Computed values

NbRuP (F-43m) by PBEsol => polycrystalline shear modulus in the Voigt-Reuss-Hill approximation 73.99 GPa, E_Hill 199.3 GPa, elastic stiffness coefficient c11 289.8 GPa, elastic stiffness coefficient c12 181.2 GPa, elastic stiffness coefficient c44 91.04 GPa
Bi3O4Br (P4/mmm) by PBEsol => polycrystalline shear modulus in the Voigt-Reuss-Hill approximation 34.94 GPa, E_Hill 89.40 GPa, elastic stiffness coefficient c11 148.3 GPa, elastic stiffness coefficient c12 83.59 GPa, elastic stiffness coefficient c13 32.74 GPa
TaMoCuPt (Pmmm) by PET-OMAD-S (machine-learned potential) => polycrystalline shear modulus in the Voigt-Reuss-Hill approximation 87.08 GPa, E_Hill 231.7 GPa, VRH Poisson's ratio 0.331, aggregate compressional wave velocity VP 4.761 km s⁻¹, S-wave velocity of the polycrystalline material 2.395 km s⁻¹, Debye temperature ΘD from the average sound velocity 326.8 K
Rb₂CdZnP₂ (P6̄m2, no. 187) by PET-MAD-S 1.6+D3(BJ) (machine-learned potential) => polycrystalline shear modulus in the Voigt-Reuss-Hill approximation 26.35 GPa, E_Hill 64.47 GPa, elastic stiffness coefficient c11 104.7 GPa, elastic stiffness coefficient c12 34.71 GPa, elastic stiffness coefficient c13 10.64 GPa, elastic stiffness coefficient c33 54.68 GPa
Cd₄Cu₄As₃P (I4mm, no. 107) by PET-OMAD-S (machine-learned potential) => polycrystalline shear modulus in the Voigt-Reuss-Hill approximation 13.44 GPa, E_Hill 38.28 GPa, elastic stiffness coefficient c11 86.55 GPa, elastic stiffness coefficient c12 81.18 GPa, elastic stiffness coefficient c13 73.23 GPa, elastic stiffness coefficient c33 141.5 GPa
In₅AlP₄As₂ (P3m1, no. 156) by PET-MAD-S 1.6 (machine-learned potential) => polycrystalline shear modulus in the Voigt-Reuss-Hill approximation 29.17 GPa, E_Hill 75.09 GPa, elastic stiffness coefficient c11 97.42 GPa, elastic stiffness coefficient c12 40.59 GPa, elastic stiffness coefficient c13 28.83 GPa, elastic stiffness coefficient c33 140.8 GPa
CaSn₃Se₄ (Pm3̄m, no. 221) by PBEsol => polycrystalline shear modulus in the Voigt-Reuss-Hill approximation 28.77 GPa, E_Hill 73.73 GPa, Γ-point frequency of the computational cell's topmost phonon branch 178.2 cm⁻¹, VRH Poisson's ratio 0.281, aggregate compressional wave velocity VP 4.088 km s⁻¹, S-wave velocity of the polycrystalline material 2.254 km s⁻¹
CaCuGaAl₂ (I4mm, no. 107) by PET-OMat-S (machine-learned potential) => polycrystalline shear modulus in the Voigt-Reuss-Hill approximation 40.10 GPa, E_Hill 100.7 GPa, elastic stiffness coefficient c11 103.1 GPa, elastic stiffness coefficient c12 42.00 GPa, elastic stiffness coefficient c13 52.57 GPa, elastic stiffness coefficient c33 120.5 GPa
CdAlSbTe (R3m, no. 160) by PBEsol => polycrystalline shear modulus in the Voigt-Reuss-Hill approximation 20.84 GPa, E_Hill 54.49 GPa, elastic stiffness coefficient c11 77.74 GPa, elastic stiffness coefficient c12 32.17 GPa, elastic stiffness coefficient c13 29.14 GPa
CaGa2SiN4 (I-42m) by SevenNet-l3i5 (machine-learned potential) => polycrystalline shear modulus in the Voigt-Reuss-Hill approximation 66.92 GPa, E_Hill 173.6 GPa, elastic stiffness coefficient c11 267.4 GPa, elastic stiffness coefficient c12 109.4 GPa, elastic stiffness coefficient c13 124.2 GPa, elastic stiffness coefficient c33 132.9 GPa
YAgS₂ (C2, no. 5) by PET-OMAD-S (machine-learned potential) => polycrystalline shear modulus in the Voigt-Reuss-Hill approximation 29.74 GPa, E_Hill 78.12 GPa, VRH Poisson's ratio 0.314, aggregate compressional wave velocity VP 4.627 km s⁻¹, S-wave velocity of the polycrystalline material 2.412 km s⁻¹, Debye temperature ΘD from the average sound velocity 290.3 K
B₃PAsSb (Imm2, no. 44) by PET-OMat-S (machine-learned potential) => polycrystalline shear modulus in the Voigt-Reuss-Hill approximation 104.6 GPa, E_Hill 244.1 GPa, VRH Poisson's ratio 0.167, calculated Vickers hardness (empirical relation) 15.79 GPa, aggregate compressional wave velocity VP 7.276 km s⁻¹, S-wave velocity of the polycrystalline material 4.601 km s⁻¹
Rb3LaCl6 (R-3) by SevenNet-0 (machine-learned potential) => polycrystalline shear modulus in the Voigt-Reuss-Hill approximation 6.02 GPa, E_Hill 16.00 GPa, elastic stiffness coefficient c11 26.39 GPa, elastic stiffness coefficient c12 14.84 GPa, elastic stiffness coefficient c13 10.20 GPa, elastic stiffness coefficient c33 20.55 GPa
CaY₂SnC (P4/mmm, no. 123) by PET-MAD-S 1.6 (machine-learned potential) => polycrystalline shear modulus in the Voigt-Reuss-Hill approximation 64.52 GPa, E_Hill 150.4 GPa, elastic stiffness coefficient c11 175.4 GPa, elastic stiffness coefficient c12 39.16 GPa, elastic stiffness coefficient c13 25.30 GPa, elastic stiffness coefficient c33 148.9 GPa
HfTa₂W₃ (Amm2, no. 38) by PET-MAD-S 1.6 (machine-learned potential) => polycrystalline shear modulus in the Voigt-Reuss-Hill approximation 72.76 GPa, E_Hill 191.7 GPa, VRH Poisson's ratio 0.317, aggregate compressional wave velocity VP 3.949 km s⁻¹, S-wave velocity of the polycrystalline material 2.043 km s⁻¹, Debye temperature ΘD from the average sound velocity 263.1 K
TiMoAgAl (Pmmm) by SevenNet-0 (machine-learned potential) (remark: doubtful: it relaxed to a cell whose proportions differ from the given one's by over 8%) => polycrystalline shear modulus in the Voigt-Reuss-Hill approximation 32.34 GPa, E_Hill 89.50 GPa, VRH Poisson's ratio 0.384, aggregate compressional wave velocity VP 4.827 km s⁻¹, S-wave velocity of the polycrystalline material 2.098 km s⁻¹, Debye temperature ΘD from the average sound velocity 281.5 K